Simulation summary

Task: estimate the r2SCAN+rVV10 result for B34O9S28 (R3).
Answer: bulk modulus 57 GPa